Task: estimate the AM05 result for CaH12O6I2 (P321).
Answer: mean electron mass 0.38 electron masses

Task: estimate the GGA-PBEsol result for tetragonal barium metaplumbate.
Answer: energy of formation -1.78 eV per atom